At the r2SCAN+rVV10 level, Cu on B's site in free-standing monolayer h-BN (remark: depends on the cell's size; not checked against measurements) shows a formation energy when neutral (from fcc Cu and α-B) of 7.58 eV.
According to r2SCAN+rVV10, Ni on Mo's site in free-standing monolayer 2H-MoSe2 (remark: not checked against measurements) has a formation energy when neutral (from fcc Ni and bcc Mo) of 3.77 eV.
At the r2SCAN+rVV10 level, F adatom on free-standing phosphorene (remark: not checked against measurements) shows a formation energy when neutral (from F2 gas) of -2.11 eV.
At the rev-vdW-DF2 level, Nb on S's site in free-standing monolayer 2H-MoS2 (remark: a lower bound, as the guest's own compounds aren't counted; not checked against measurements) shows a formation energy when neutral (Mo-rich, with Nb from bcc Nb) of 2.92 eV and a formation energy when neutral (S-rich, with Nb from bcc Nb) of 4.25 eV.
According to rev-vdW-DF2, S-substitutional Au in freestanding ML 1T-SnS2 (remark: depends on the cell's size; a carrier spreads over the cell; a lower bound, as the guest's own compounds aren't counted; not checked against measurements) has a formation energy when neutral (Sn-rich, with Au from fcc Au) of 1.35 eV and a formation energy when neutral (S-rich, with Au from fcc Au) of 1.90 eV.
At the r2SCAN+rVV10 level, Cl_Te defect in a free-standing GaTe monolayer (remark: a lower bound, as the guest's own compounds aren't counted; not checked against measurements) shows a formation energy when neutral (Ga-rich, with Cl from Cl2 gas) of -0.48 eV and a formation energy when neutral (Te-rich, with Cl from Cl2 gas) of 0.23 eV.
At the HSE level, (O2)_Se in free-standing monolayer GaSe (remark: a lower bound, as the guest's own compounds aren't counted; not checked against measurements) shows a formation energy when neutral (Ga-rich, with O from O2 gas) of -4.84 eV and a formation energy when neutral (Se-rich, with O from O2 gas) of -3.42 eV.
At the rev-vdW-DF2 level, the V_Se vacancy in freestanding 1L-WSe2 (2H phase) at biaxial strain ε = +2% (tensile) (remark: not checked against measurements) shows a formation energy when neutral (from solid Se) of 3.04 eV, a formation energy when neutral (W-rich) of 2.32 eV and a formation energy when neutral (Se-rich) of 3.04 eV.
At the rev-vdW-DF2 level, interstitial Cu inside the layer in free-standing monolayer 2H-MoTe2 (remark: not checked against measurements) shows a formation energy when neutral (from fcc Cu) of 1.98 eV.
At the rev-vdW-DF2 level, S-substitutional Te in freestanding ML 1T-PtS2 (remark: a lower bound, as the guest's own compounds aren't counted; not checked against measurements) shows a formation energy when neutral (Pt-rich, with Te from solid Te) of -0.16 eV and a formation energy when neutral (S-rich, with Te from solid Te) of 0.33 eV.
At the HSE level, CH on Se's site in free-standing monolayer InSe (remark: a lower bound, as the guest's own compounds aren't counted; not checked against measurements) shows a formation energy when neutral (In-rich, with C from graphite and H from H2 gas) of 2.50 eV and a formation energy when neutral (Se-rich, with C from graphite and H from H2 gas) of 3.79 eV.
At the r2SCAN+rVV10 level, Sn-substitutional Si in freestanding ML 1T-SnSe2 (remark: a lower bound, as the guest's own compounds aren't counted; not checked against measurements) shows a formation energy when neutral (Sn-rich, with Si from diamond-structure Si) of 0.44 eV and a formation energy when neutral (Se-rich, with Si from diamond-structure Si) of -0.67 eV.
At the rev-vdW-DF2 level, As on S's site in free-standing monolayer 1T-HfS2 (remark: a lower bound, as the guest's own compounds aren't counted; not checked against measurements) shows a formation energy when neutral (Hf-rich, with As from solid As) of 0.64 eV and a formation energy when neutral (S-rich, with As from solid As) of 3.00 eV.
According to HSE, N_S–V_S complex with both defects in the same S plane of free-standing monolayer 2H-WS2 (remark: not checked against measurements) has a formation energy when neutral (from N2 gas and α-S) of 5.07 eV.
At the r2SCAN+rVV10 level, the Cl adatom on free-standing penta-PdSe2 monolayer (remark: not checked against measurements) shows a formation energy when neutral (from Cl2 gas) of -0.28 eV.
According to rev-vdW-DF2, Pt-substitutional Se in freestanding ML 1T-PtSe2 (remark: depends on the cell's size; not checked against measurements) has a formation energy when neutral (from solid Se and fcc Pt) of 1.44 eV, a formation energy when neutral (Pt-rich) of 1.87 eV and a formation energy when neutral (Se-rich) of 0.56 eV.
At the rev-vdW-DF2 level, Janus 2H MoSSe monolayer (no substrate) with substitutional Cl_Se (remark: not checked against measurements) shows a formation energy when neutral (from Cl2 gas and solid Se) of 0.74 eV.
At the rev-vdW-DF2 level, S_O defect in a free-standing SnO monolayer (remark: not checked against measurements) shows a formation energy when neutral (from α-S and O2 gas) of 2.46 eV.
At the r2SCAN+rVV10 level, P on As's site in free-standing monolayer arsenene (buckled honeycomb) (remark: not checked against measurements) shows a formation energy when neutral (from black P and solid As) of 0.11 eV and a formation energy when neutral (with As from the monolayer itself and the rest from the elements) of 0.20 eV.
According to HSE, N replacing one S atom in isolated 1L pentagonal PdS2 (remark: a hybrid suits the metal reservoir poorly; a lower bound, as the guest's own compounds aren't counted; not checked against measurements) has a formation energy when neutral (S-rich, with N from N2 gas) of 2.38 eV and a formation energy when neutral (Pd-rich, with N from N2 gas) of 1.73 eV.
At the HSE level, Ta substitutional at the W site of freestanding single-layer 2H-WTe2 (remark: a lower bound, as the guest's own compounds aren't counted; not checked against measurements) shows a formation energy when neutral (W-rich, with Ta from bcc Ta) of -0.85 eV and a formation energy when neutral (Te-rich, with Ta from bcc Ta) of -1.24 eV.